Within HSE06 hybrid DFT, a neutral In vacancy (site 1 of 3) in In3AlAs2Sb2 (P1) (32-atom cell) (remark: doubtful) is found to have a net spin moment of the cell of 0.499 μB and a largest spin moment on one atom of 0.147 μB. The (010) face of BaSrCrO4 (barium strontium chromium oxide) (P21/m) (8.7 Å thick layer) was studied in r2SCAN meta-GGA, where its ionization potential equals 3.54 eV. The (100) face of Nb-Ru compound NbRu3 (I4/mmm) (7.7 Å thick layer) was studied in r2SCAN meta-GGA, where its density of states within about 0.2 eV of the Fermi level equals 1.078 states/eV per atom. A neutral Ta vacancy (6-fold site) in Ta3Ti3C4Si2 (P-3m1) (cell size N_atoms = 48) was studied in r²SCAN-L, where its density of states within about 0.4 eV of the Fermi level equals 0.323 states/eV per atom. C substituting for O (site 1 of 2) in Cu4O3 (I41/amd) (1 in 12) was studied in r2SCAN meta-GGA, where its lattice constant a equals 5.812 Å, its lattice constant c equals 9.807 Å, its mean distance from the doped site to its 4 nearest neighbours equals 1.880 Å and its change in volume per atom equals -0.102 %. N-site P (site 1 of 3) in Nb3ZrCN3 (P3m1) (1 of 12 replaced) was studied in r2SCAN meta-GGA, where its substitution energy equals 2.98 eV. In-site Sn in La-In-Al compound LaInAl (P31m) (1 of 9 replaced) was studied in r2SCAN meta-GGA, where its density of states within about 0.4 eV of the Fermi level equals 0.546 states/eV per atom. The (100) surface of SrZnO2 (Pnma) (5.8 Å film) was studied in DFT (PBEsol) (remark: doubtful: the cells may differ in a second way, such as a distortion that only some of them made, so their differences needn't come from the stated change), where its electron affinity equals 3.57 eV. Within HSE12s, neutral Fe on the Ru site in Ru-Fe-Al compound RuFe2Al3 (P4/mmm) (cell size N_atoms = 24) is found to have a density of states within about 0.4 eV of the Fermi level of 0.291 states/eV per atom, a spin polarisation near the Fermi level of -26.27 %, a net spin moment of the cell of 23.6 μB and a largest spin moment on one atom of 3.079 μB. The (010) face of Cs2BaCd2O4 (cesium barium cadmium oxide) (C2/m) (4.0 Å thick layer) was studied in r2SCAN meta-GGA, where its surface energy equals 0.38 J/m2. Within HSE06 hybrid DFT, Cs5CuBi2 (R-3m) is found to have a formation energy of -0.36 eV/atom. Within EAM (force field), TaTi2WMo2 (P4/mmm) is found to have a shear modulus (Hill average) of 90.37 GPa, a Young's modulus (Hill average) of 238.1 GPa, an elastic constant C11 of 311.3 GPa, an elastic constant C12 of 172.4 GPa, an elastic constant C13 of 170.6 GPa and an elastic constant C33 of 305.6 GPa. Within DFT (PBEsol), Pb2CdTe3 (lead cadmium telluride) (P-3m1) is found to have a formation energy of -0.33 eV/atom. Within r2SCAN meta-GGA, the Co-Ni-Pd compound Co12Ni3Pd (P-6m2) is found to have a density of states within about 0.4 eV of the Fermi level of 0.774 states/eV per atom, a spin polarisation near the Fermi level of -70.01 % and a largest spin moment on one atom of 1.882 μB. Within r2SCAN meta-GGA, Ga4Al3In3P4Sb6 (Cm) is found to have a formation energy of -0.30 eV/atom. Within r²SCAN+rVV10, Mo3Se2S2Te2 (Cm) is found to have a mean distance from S to its 3 nearest neighbours of 2.420 Å and a mean distance from Se to its 3 nearest neighbours of 2.533 Å. A neutral N vacancy (site 1 of 6) in Zr4Hf3CN6 (P1) (28-atom cell, μi = μi(pure element)) was studied in HSE06 hybrid DFT (remark: doubtful: it includes the strain energy of another functional's geometry), where its formation energy equals 3.27 eV. The (100) surface of MgTi2Ga2 (P4/mbm) (6.9 Å film) was studied in r²SCAN-L, where its work function equals 3.71 eV. ThNAt (P4/nmm) was studied in rVV10, where its formation energy equals -1.83 eV/atom. Within r2SCAN meta-GGA, a (001) film of TaSn (about 11 Å thick, with Pb for the outermost Sn) is found to have a calculated band gap of 0.00 eV. Within SG4, Lu2S2Te (Immm) is found to have a hole mass (harmonic mean over directions) of 0.304 m_e. Within r2SCAN meta-GGA, neutral Pb on the Te site (next to 4 Pb and 2 Sn) in PbSnTe2 (lead tin telluride) (Pmma) (cell size N_atoms = 32) is found to have a mean outward shift of the defect site's first shell of neighbours of -0.076 Å and a largest shift of a host atom of 0.104 Å. The (100) face of Sc2La2Sb2P (I4/mmm) (4.8 Å thick layer) was studied in r²SCAN+SOC (remark: doubtful: it includes the strain energy of another functional's geometry), where its surface energy equals 0.79 J/m2. Within mBEEF, Al-site Si in Ti-Ru-Rh-Al compound TiRuRhAl (F-43m) (1 of 8 replaced) (remark: doubtful: it includes the strain energy of another functional's geometry) is found to have a substitution energy of 0.82 eV.